SevenNet-l3i5 (machine-learned potential) predicts that Cu2InAlSe4 [P-3m1] has a mean atomic volume of 25 Å³ per atom.
DFT (PBE) predicts that Ba2ZrTiO6 [Fm-3m] (+1.5% biaxial strain in the (001) plane) has an E_strained − E_unstrained of 5.577 meV per atom and an average in-plane stress (tensile positive) of 4.397 GPa.
DFT (PBEsol) predicts that Ni9Al3C [P4/mmm, no. 123] (at p = 3 GPa) has a DOS near E_F (about ±0.4 eV) of 0.615 states/eV per atom.
DFT (r2SCAN) gives Ruddlesden-Popper Sr2SnO4 [I4/mmm] (+1% biaxial strain in the (001) plane) a hole effective mass (harmonic mean over directions) of 1.397 m0, an E_strained − E_unstrained of 1.877 meV per atom and an average in-plane stress (tensile positive) of 2.228 GPa.
SevenNet-l3i5 (machine-learned potential) gives Sr4HgCdGe2 [R-3m, no. 166] (-3% (11-20) biaxial strain) an E_strained − E_unstrained of 10.27 meV per atom and an average in-plane stress (tensile positive) of -1.964 GPa.
DFT (r2SCAN) gives Zn3S2Se [P-3m1, no. 164] a mean atomic volume of 17 Å³ per atom.
DFT (PBEsol) predicts that rorisite (CaFCl) has a density ρ of 3.144 g/cc, an average nearest-neighbor distance of 2.531 angstrom, a lattice constant a of 3.845 angstrom, a unit-cell parameter c of 6.756 angstrom and a ⟨d_NN⟩ (Ca site, 4-fold coordination) of 2.333 angstrom. Experimentally, it has a = 3.89, c = 6.81 Å (rorisite).
WC predicts that NiFe [C2/m, no. 12] (uniaxial [001] strain of +0.8%) has a DOS near E_F (about ±0.2 eV) of 0.882 states/eV per atom, an average Fermi velocity of 3.011 10⁵ m/s, a degree of spin polarisation around E_F of -60.50 % and a maximum local spin moment of 2.633 μB. In the lab, unstrained Fe0.5Ni0.5 (alloy, Fm-3m) shows an ordered moment of 2.6 μB (for Fe, neutron diffraction and magnetometry).